Calculated properties

| Compound | Symmetry | System | Theory | Cell volume per atom [Å3/atom] |
|---|---|---|---|---|
| Li2SnI4 | P-1 | P-1 order | DFT (PBEsol) | 32.2 |